Calculated properties

[SevenNet-l3i5 (machine-learned potential)] CdBaOS (space group P6₃mc): elastic modulus C44 = 21.38 GPa, isotropic Poisson ratio (VRH) = 0.326, v_L (polycrystal) = 3.920 km/s, aggregate shear-wave velocity V_S = 1.992 km/s, Debye temperature (elastic) = 228.2 K
[HSE12] Zn₂HfMg (space group Fm3̄m): elastic modulus C44 = 70.64 GPa, isotropic Poisson ratio (VRH) = 0.244, v_L (polycrystal) = 4.479 km/s, aggregate shear-wave velocity V_S = 2.607 km/s, Debye temperature (elastic) = 331.6 K
[PET-OMAD-S (machine-learned potential)] Ga₂In₅AsSb₆ (space group R3m): elastic modulus C44 = 19.77 GPa, isotropic Poisson ratio (VRH) = 0.292, hardness (Vickers, empirical estimate) = 3.289 GPa, v_L (polycrystal) = 3.622 km/s, aggregate shear-wave velocity V_S = 1.964 km/s, Debye temperature (elastic) = 205.7 K
[PET-OMat-S (machine-learned potential)] AlPt₂Ti₃ (space group P4/mmm): elastic modulus C44 = 101.0 GPa, isotropic Poisson ratio (VRH) = 0.286, v_L (polycrystal) = 5.078 km/s, aggregate shear-wave velocity V_S = 2.782 km/s, Debye temperature (elastic) = 368.3 K
[PET-OMAD-S (machine-learned potential)] BaCaZnAu2 (space group I-4m2): elastic modulus C44 = 11.49 GPa, isotropic Poisson ratio (VRH) = 0.381, v_L (polycrystal) = 2.783 km/s, aggregate shear-wave velocity V_S = 1.221 km/s, Debye temperature (elastic) = 139.5 K
[HSE06] V₃Ta₄ (space group P6/mmm): elastic modulus C44 = 73.08 GPa, isotropic Poisson ratio (VRH) = 0.371, v_L (polycrystal) = 4.758 km/s, aggregate shear-wave velocity V_S = 2.152 km/s, Debye temperature (elastic) = 286.1 K
[SOGGA] RhRuP (space group F4̄3m): elastic modulus C44 = 45.71 GPa, isotropic Poisson ratio (VRH) = 0.362, v_L (polycrystal) = 6.329 km/s, aggregate shear-wave velocity V_S = 2.944 km/s, Debye temperature (elastic) = 413.2 K
[PBEsol] In₇As₃Sb₄ (space group R3m): elastic modulus C44 = 19.68 GPa, isotropic Poisson ratio (VRH) = 0.300, hardness (Vickers, empirical estimate) = 3.284 GPa, v_L (polycrystal) = 3.670 km/s, aggregate shear-wave velocity V_S = 1.962 km/s, Debye temperature (elastic) = 205.9 K
[PET-OMAD-S (machine-learned potential)] Ba₂TlRbCl₆ (space group R3): elastic modulus C44 = 8.92 GPa, isotropic Poisson ratio (VRH) = 0.327, v_L (polycrystal) = 2.763 km/s, aggregate shear-wave velocity V_S = 1.402 km/s, Debye temperature (elastic) = 140.5 K
[MACE-MPA-0 (machine-learned potential)] MgZn5S4Se2 (space group P3m1): elastic modulus C44 = 22.58 GPa, isotropic Poisson ratio (VRH) = 0.309, v_L (polycrystal) = 4.892 km/s, aggregate shear-wave velocity V_S = 2.572 km/s, Debye temperature (elastic) = 306.1 K
[r²SCAN+rVV10] Pt₃S₂Se₄ (space group P3m1): elastic modulus C44 = 25.22 GPa, isotropic Poisson ratio (VRH) = 0.222
[PBEsol] NaGeSb (space group R3m): elastic modulus C44 = 11.41 GPa, isotropic Poisson ratio (VRH) = 0.263, v_L (polycrystal) = 3.464 km/s, aggregate shear-wave velocity V_S = 1.965 km/s, Debye temperature (elastic) = 215.5 K
[PET-OMAD-S (machine-learned potential)] MgHgSn2P4 (space group I-4): elastic modulus C44 = 39.17 GPa, isotropic Poisson ratio (VRH) = 0.295, v_L (polycrystal) = 4.510 km/s, aggregate shear-wave velocity V_S = 2.430 km/s, Debye temperature (elastic) = 276.8 K
[HSE06] BiNiY (space group P6₃/mmc): elastic modulus C44 = 41.20 GPa, isotropic Poisson ratio (VRH) = 0.340, v_L (polycrystal) = 3.765 km/s, aggregate shear-wave velocity V_S = 1.855 km/s, Debye temperature (elastic) = 221.4 K
[PET-OMAD-S (machine-learned potential)] cadmium silicon arsenide (space group P4̄m2): elastic modulus C44 = 37.24 GPa, isotropic Poisson ratio (VRH) = 0.317, v_L (polycrystal) = 4.466 km/s, aggregate shear-wave velocity V_S = 2.312 km/s, Debye temperature (elastic) = 267.6 K
[PET-OMat-S (machine-learned potential)] Nb₅MoN₆ (space group P6̄2m): elastic modulus C44 = 192.4 GPa, isotropic Poisson ratio (VRH) = 0.271, v_L (polycrystal) = 8.260 km/s, aggregate shear-wave velocity V_S = 4.628 km/s, Debye temperature (elastic) = 694.6 K